Simulation summary

| Crystal | System | Theory | Ionization energy [eV] |
|---|---|---|---|
| BaPbSn₂F₈ | isolated sheet | HSE03 | 6.62 |